Computed values

Heusler Pd₂HfSn [Fm3̄m], (100) surface plane, HfSn-terminated, with 2 Pd beneath / DFT-r2SCAN / work function: 3.72 eV
HgInAsSe [R3m], (0001) surface plane, As-terminated, with In beneath / r2SCAN+rVV10 / work function: 5.79 eV
SiC (carborundum) [P6₃mc], boron atom occupying a carbon lattice site (BC), on the 2a site, fractional coordinates 0, 0, 0.17 / r2SCAN with HSE06 band edges / unpaired electrons (charge +1): 0.00 / unpaired electrons (charge 0): 1 / unpaired electrons (charge -1): 0.00
Cu₇Ag [Fm3̄m], dilute Te impurity / DFT-r2SCAN (remark: it replaces Cu) / heat of solution at saturation: 1.03 eV / change of volume: 13.2 Å³ per solute atom